DFT results

According to PBE+D3(BJ), 1T-germanium disulfide (space group P-3m1) has an energy relative to the P42/nmc phase of 51.82 meV per atom.
At the rSCAN level, K2SeBr6 (space group Fm-3m) (+0.5% uniaxial strain along [110]) (remark: doubtful) shows an electron band mass of 0.36 mₑ.
According to r²SCAN, CaHfMoO6 (space group F-43m) has a theoretical lowest direct bandgap of 1.667 eV.
At the GGA-PBE level, AuCu3Sn4 (space group C2/m) (+1.6% biaxial strain in the (001) plane) shows a volume of 21.3 Å³/atom.
According to GGA-PBE, LiBaH3 (space group Pm-3m) has a theoretical band-gap energy of 2.39 eV.
According to vdW-DF, InGa3Al2P6 (space group R3) has a theoretical lowest direct bandgap of 1.540 eV.
According to PET-OMat-S (machine-learned potential), Co6MoNb (space group P-6m2) (-1.5% [0001] uniaxial strain) has an energy difference ΔE with respect to the unstrained lattice of 3.061 meV per atom and a uniaxial stress (tension positive) of -5.653 GPa.
At the r²SCAN level, L12 Co3Ti (remark: doubtful) shows a net spin moment of 0.70 Bohr magnetons per atom.